Relaxed structures from a DFT study of a vacancy of O next to a vacancy of O in HfO2 (P21/c)

They can include metastable forms and reference structures, such as a clean host or a free molecule. Learned potentials proposed many of the starting structures, and made any amorphous part.

A periodic cell (Hf48O94), relaxed in HSE06:
142
Lattice="-4.2489 10.3633 -5.2169 4.2489 10.3633 5.2169 11.0918 -5.1816 -5.2374" pbc="T T T"
Hf 7.735 5.382 -8.959
O 6.181 6.506 -8.02
O 6.663 3.838 -7.769
O 6.646 9.031 -7.724
O 8.487 11.239 -7.053
O 8.485 0.869 -7.043
O 3.378 6.063 -7.046
O 8.475 6.05 -7.032
Hf 5.086 4.962 -6.773
Hf 5.084 10.154 -6.748
Hf 7.308 2.371 -6.325
Hf 2.193 7.556 -6.313
Hf 7.314 7.556 -6.33
O 9.023 -1.724 -6.039
O 3.906 3.47 -6.029
O 9.024 3.457 -6.042
O -1.221 8.66 -6.013
O 3.906 8.65 -6.03
O 9.021 8.651 -6.035
O 10.855 1.244 -5.35
O 5.743 6.442 -5.371
O 10.853 6.44 -5.352
O 10.858 11.645 -5.354
O 5.738 1.257 -5.344
O 0.623 6.438 -5.34
O 0.622 11.618 -5.336
O 5.734 11.626 -5.345
O 6.222 3.927 -5.135
O 1.105 9.104 -5.113
O 6.217 9.111 -5.114
O 8.049 1.719 -4.436
O 2.938 6.896 -4.431
O 8.046 6.907 -4.432
O -2.211 12.086 -4.417
O 2.936 12.079 -4.426
O 8.051 12.073 -4.448
Hf 9.767 2.805 -4.151
Hf 9.777 13.191 -4.152
Hf 9.754 -2.364 -4.145
Hf 4.652 2.808 -4.147
Hf -0.459 7.99 -4.134
Hf 4.653 7.991 -4.144
Hf 9.766 7.989 -4.15
Hf -0.476 13.169 -4.141
Hf 4.653 13.167 -4.145
Hf 6.869 0.22 -3.708
Hf 11.983 0.209 -3.715
Hf 1.758 5.395 -3.7
Hf 6.874 5.399 -3.717
Hf 11.993 5.393 -3.713
Hf 1.758 10.579 -3.699
Hf 6.877 10.584 -3.708
Hf 11.984 10.586 -3.713
Hf 6.87 15.76 -3.71
O 8.589 -0.866 -3.425
O 3.472 4.303 -3.417
O 8.591 4.309 -3.429
O -1.639 9.49 -3.42
O 3.475 9.489 -3.415
O 8.588 9.489 -3.422
O 3.477 14.67 -3.418
O 8.572 14.659 -3.418
O 5.305 1.334 -2.734
O 10.423 1.334 -2.738
O 0.192 6.517 -2.726
O 5.309 6.514 -2.745
O 10.421 6.515 -2.739
O 0.188 11.696 -2.727
O 5.305 11.698 -2.726
O 10.423 11.693 -2.736
O 5.308 16.878 -2.732
O 5.784 -1.334 -2.508
O 5.787 3.846 -2.514
O 10.904 3.848 -2.513
O 0.668 3.851 -2.505
O 0.671 9.029 -2.501
O 5.783 9.03 -2.495
O 10.9 9.027 -2.515
O 0.669 14.209 -2.502
O 5.787 14.21 -2.506
O 2.52 0.885 -1.822
O 7.615 0.874 -1.822
O 2.504 6.055 -1.818
O 7.617 6.055 -1.825
O 12.731 6.054 -1.821
O 2.501 11.235 -1.811
O 7.62 11.241 -1.823
O 2.503 16.41 -1.815
Hf 4.222 -0.216 -1.53
Hf -0.892 4.958 -1.528
Hf 4.215 4.96 -1.532
Hf 9.334 4.965 -1.541
Hf 4.218 10.145 -1.523
Hf 9.334 10.149 -1.54
Hf -0.902 10.151 -1.527
Hf -0.891 15.335 -1.525
Hf 4.223 15.324 -1.532
Hf 1.315 2.353 -1.089
Hf 6.438 2.377 -1.095
Hf 11.568 2.375 -1.1
Hf 1.326 7.555 -1.09
Hf 6.439 7.553 -1.096
Hf 11.551 7.554 -1.106
Hf 1.325 12.739 -1.09
Hf 6.44 12.736 -1.093
Hf 1.337 17.908 -1.096
O 3.041 3.471 -0.792
O 8.156 3.465 -0.814
O 13.303 3.458 -0.824
O 3.046 8.637 -0.808
O 8.154 8.647 -0.81
O 3.043 13.825 -0.805
O 4.875 6.433 -0.127
O 9.987 6.44 -0.127
O 4.87 11.617 -0.105
O 0.233 3.899 0.114
O 5.357 3.918 0.105
O 10.47 3.926 0.096
O 0.239 9.104 0.112
O 5.348 9.102 0.13
O 10.469 9.106 0.1
O 0.237 14.3 0.11
O 5.353 14.287 0.104
O 2.071 6.892 0.795
O 7.186 6.894 0.79
O 12.313 6.884 0.772
O 2.067 12.087 0.802
O 7.186 12.074 0.789
O 2.069 17.268 0.799
Hf 3.777 7.988 1.09
Hf 8.898 7.988 1.072
Hf 3.784 13.173 1.085
Hf 6.008 5.39 1.508
Hf 6.006 10.581 1.533
O 2.605 4.305 1.813
O 2.616 9.493 1.792
O 7.714 9.481 1.805
O 2.607 14.674 1.803
O 4.446 6.513 2.484
O 4.429 11.706 2.529
O 4.911 9.037 2.779
Hf 3.357 10.162 3.718

A periodic cell (Hf48O94, charge -2), relaxed in HSE06:
142
Lattice="-4.2489 10.3633 -5.2169 4.2489 10.3633 5.2169 11.0918 -5.1816 -5.2374" pbc="T T T"
Hf 7.64 5.343 -9.1
O 6.153 6.514 -7.978
O 6.652 3.843 -7.769
O 6.655 9.025 -7.728
O 8.491 0.872 -7.044
O 3.363 6.062 -7.022
O 8.469 6.053 -7.041
O 8.474 11.217 -7.047
Hf 5.088 4.966 -6.779
Hf 5.092 10.148 -6.757
Hf 7.301 2.373 -6.343
Hf 7.324 7.535 -6.348
Hf 2.188 7.556 -6.304
O -1.155 8.623 -6.053
O 9.01 -1.726 -6.037
O 3.898 3.479 -6.006
O 9.022 3.455 -6.047
O 3.908 8.647 -6.029
O 9.033 8.645 -6.042
O 10.851 1.24 -5.354
O 5.738 1.264 -5.353
O 5.74 6.441 -5.354
O 10.855 6.442 -5.355
O 5.722 11.626 -5.351
O 10.868 11.65 -5.355
O 0.632 6.424 -5.332
O 0.63 11.613 -5.336
O 6.219 3.928 -5.133
O 1.128 9.106 -5.106
O 6.217 9.115 -5.116
O 8.038 12.083 -4.457
O 8.05 1.723 -4.443
O 2.938 6.899 -4.416
O 8.046 6.904 -4.43
O -2.223 12.111 -4.379
O 2.94 12.079 -4.424
Hf 9.772 2.811 -4.157
Hf 9.774 7.981 -4.155
Hf 9.781 13.274 -4.185
Hf 9.76 -2.416 -4.148
Hf 4.649 2.806 -4.146
Hf -0.46 8.002 -4.133
Hf 4.659 7.992 -4.146
Hf -0.498 13.166 -4.14
Hf 4.655 13.169 -4.146
Hf 6.887 0.217 -3.715
Hf 11.977 0.198 -3.722
Hf 1.751 5.389 -3.687
Hf 6.869 5.402 -3.715
Hf 12.033 5.382 -3.68
Hf 1.757 10.579 -3.697
Hf 6.885 10.596 -3.724
Hf 11.981 10.606 -3.718
Hf 6.855 15.763 -3.691
O 8.598 -0.86 -3.427
O 3.469 4.3 -3.406
O 8.583 4.305 -3.43
O -1.64 9.479 -3.441
O 3.48 9.493 -3.414
O 8.593 9.492 -3.435
O 8.483 14.614 -3.351
O 3.471 14.67 -3.422
O 5.332 1.336 -2.743
O 10.424 1.335 -2.746
O 0.194 6.522 -2.721
O 5.307 6.517 -2.74
O 10.414 6.51 -2.738
O 0.197 11.696 -2.729
O 5.308 11.696 -2.731
O 10.431 11.698 -2.737
O 5.291 16.882 -2.723
O 5.802 -1.337 -2.516
O 0.661 3.846 -2.502
O 5.784 3.848 -2.509
O 10.895 3.848 -2.51
O 0.678 9.034 -2.501
O 5.785 9.027 -2.499
O 10.898 9.022 -2.518
O 0.668 14.209 -2.493
O 5.76 14.208 -2.496
O 2.609 0.93 -1.888
O 7.621 0.874 -1.817
O 2.5 6.053 -1.805
O 7.612 6.051 -1.825
O 12.732 6.065 -1.798
O 2.509 11.239 -1.809
O 7.623 11.244 -1.833
O 2.494 16.404 -1.812
Hf -0.941 10.162 -1.559
Hf 9.341 10.155 -1.552
Hf 4.237 -0.219 -1.548
Hf -0.889 4.938 -1.521
Hf 4.207 4.948 -1.516
Hf 9.335 4.965 -1.543
Hf 4.223 10.142 -1.524
Hf -0.885 15.346 -1.517
Hf 4.205 15.327 -1.524
Hf 1.311 2.27 -1.054
Hf 6.437 2.375 -1.093
Hf 11.591 2.378 -1.099
Hf 11.552 7.542 -1.106
Hf 1.318 7.563 -1.084
Hf 6.434 7.552 -1.093
Hf 1.32 12.733 -1.083
Hf 6.444 12.738 -1.093
Hf 1.332 17.96 -1.091
O 13.315 3.433 -0.86
O 3.055 3.461 -0.782
O 8.152 3.465 -0.815
O 3.046 8.64 -0.81
O 8.154 8.645 -0.824
O 3.042 13.821 -0.796
O 4.875 6.429 -0.123
O 9.964 6.438 -0.133
O 4.873 11.616 -0.106
O 0.224 3.894 0.116
O 5.37 3.918 0.112
O 10.463 3.931 0.097
O 0.237 9.102 0.116
O 5.352 9.103 0.115
O 10.46 9.12 0.093
O 0.241 14.304 0.115
O 5.354 14.28 0.114
O 2.059 6.899 0.803
O 7.185 6.897 0.79
O 12.248 6.921 0.814
O 2.07 12.089 0.808
O 7.194 12.065 0.767
O 2.082 17.27 0.798
Hf 3.769 8.009 1.109
Hf 8.905 7.988 1.065
Hf 3.791 13.171 1.103
Hf 6 5.396 1.518
Hf 6.004 10.578 1.54
O 2.618 4.327 1.808
O 2.623 9.491 1.801
O 7.729 9.482 1.783
O 2.602 14.672 1.805
O 4.437 6.519 2.488
O 4.44 11.701 2.53
O 4.94 9.03 2.739
Hf 3.452 10.201 3.861
